BaLaCoTaO6 (#8) by r2SCAN+U → largest sphere-integrated spin magnetic moment 2.63 Bohr magnetons
K2PbNpS4 (#10) by r2SCAN+rVV10 → largest sphere-integrated spin magnetic moment 2.96 Bohr magnetons
ScV2O4 (#141) by r2SCAN+U → largest sphere-integrated spin magnetic moment 1.85 Bohr magnetons, splitting between spin-up and spin-down bands averaged over the top 1 eV of filled states 0.103 eV, average spin splitting in the lowest 1 eV of unoccupied states 0.22 eV, maximum current spin polarization 96 %, ΔE (lowest non-altermagnetic order minus lowest altermagnetic order) 11 meV per magnetic atom
Ti3Fe4Si4 (#71) by r²SCAN → largest sphere-integrated spin magnetic moment 2.09 Bohr magnetons, splitting between spin-up and spin-down bands averaged over the top 1 eV of filled states 0.069 eV, average spin splitting in the lowest 1 eV of unoccupied states 0.067 eV, maximum current spin polarization 28 %, ΔE (lowest non-altermagnetic order minus lowest altermagnetic order) 2.0 meV per magnetic atom
Fe(SeO4)F (#15) by r2SCAN+U → largest sphere-integrated spin magnetic moment 4.04 Bohr magnetons, ΔE (lowest non-altermagnetic order minus lowest altermagnetic order) -0.1 meV per magnetic atom
Na2Cm2Ti3O10 (#139) by r²SCAN → largest sphere-integrated spin magnetic moment 6.56 Bohr magnetons
NpAu2Si2 (I4/mmm) by r²SCAN → largest sphere-integrated spin magnetic moment 3.84 Bohr magnetons
Re2NS2Cl11 (#15) by r2SCAN+rVV10 → largest sphere-integrated spin magnetic moment 1.31 Bohr magnetons, ΔE (lowest non-altermagnetic order minus lowest altermagnetic order) -1.9 meV per magnetic atom
BaCr2(P2O7)2 (P-1) by r2SCAN+U → largest sphere-integrated spin magnetic moment 2.42 Bohr magnetons
Cu2(NO3)4·5H2O (C2/c) by r2SCAN+U+rVV10 → largest sphere-integrated spin magnetic moment 0.74 Bohr magnetons, ΔE (lowest non-altermagnetic order minus lowest altermagnetic order) -0.3 meV per magnetic atom
TiRhIr2Al4 (#166) by r²SCAN → largest sphere-integrated spin magnetic moment 1.06 Bohr magnetons
Rb3MnO3 (#14) by r2SCAN+U → largest sphere-integrated spin magnetic moment 3.12 Bohr magnetons, ΔE (lowest non-altermagnetic order minus lowest altermagnetic order) -27 meV per magnetic atom
TiFeCuAl (#216) by r²SCAN → largest sphere-integrated spin magnetic moment 1.83 Bohr magnetons
LiVSi2O6 (P21/c) by r2SCAN+U → largest sphere-integrated spin magnetic moment 1.50 Bohr magnetons, ΔE (lowest non-altermagnetic order minus lowest altermagnetic order) -0.6 meV per magnetic atom
Mg2Ga3CrS8 (#166) by r²SCAN → largest sphere-integrated spin magnetic moment 2.75 Bohr magnetons
Ag(BF4)F (#15) by r²SCAN → largest sphere-integrated spin magnetic moment 0.45 Bohr magnetons, splitting between spin-up and spin-down bands averaged over the top 1 eV of filled states 0.010 eV, average spin splitting in the lowest 1 eV of unoccupied states 0.014 eV, ΔE (lowest non-altermagnetic order minus lowest altermagnetic order) -0.1 meV per magnetic atom